Computed values

Within r2SCAN meta-GGA, V3Pd2 [I4/mmm] (remark: without LO-TO splitting) is found to have a highest zone-center phonon frequency of 328 cm⁻¹.
ordered ScSi1.5Ge0.5 [R-3m] was studied in MACE-MPA-0 (machine-learned potential), where its lowest optical phonon at the zone centre (negative if imaginary) equals -42.47 cm⁻¹.
Within DFT (PBEsol), NbInSn [Cmcm] is found to have a volume of 20.3 Å³ per atom.
MgAgF4 [I4/mcm] was studied in PET-MAD-S 1.6 (machine-learned potential), where its formation energy equals -2.45 eV per atom.
BaCu2HfS4 [I222] (+2.4% uniaxial strain along [100]) was studied in AK13, where its theoretical smallest direct gap equals 1.914 eV.
Within HSE06 hybrid DFT, rocksalt TiC [Fm-3m] (under uniaxial strain of -1.5% in the [001] direction) is found to have a theoretical band gap of 0.00 eV.
Within DFT (PBEsol), laurite (RuS2) (remark: without LO-TO splitting) is found to have a highest zone-center phonon frequency of 438 cm⁻¹.
Within HSE06 hybrid DFT, NaGaAs [C2/m] (under 6 GPa) is found to have a theoretical band gap of 0.97 eV.
CdGePSb [I212121] (on the lattice of CdGePAs) was studied in DFT (PBEsol) (remark: without LO-TO splitting), where its highest zone-center phonon frequency equals 386 cm⁻¹.
Cs2OsZnC6N6 [Fm-3m] was studied in r2SCAN meta-GGA, where its volume equals 18.7 Å³ per atom.
PdZnIn4 [P4/mmm] was studied in PET-OMat-S (machine-learned potential), where its volume equals 23.6 Å³ per atom.
Within MACE-MPA-0 (machine-learned potential), Y2AuZn [P4/mmm] is found to have a lowest optical phonon at the zone centre (negative if imaginary) of 65.98 cm⁻¹.
NaBVO4 [I-4] was studied in r2SCAN meta-GGA, where its volume equals 12.1 Å³ per atom.
Si4CGe3 [Amm2] (under 9 GPa) was studied in DFT (PBEsol), where its density of states within about 0.2 eV of the Fermi level equals 0.095 states/eV per atom.
K2ScSbTe4 [P2/m] was studied in r2SCAN+rVV10 (remark: doubtful), where its hole mass (harmonic mean over directions) equals 0.588 m_e.
Within DFT-LDA, K2Te5 [C2/m] is found to have a formation energy of -0.52 eV per atom.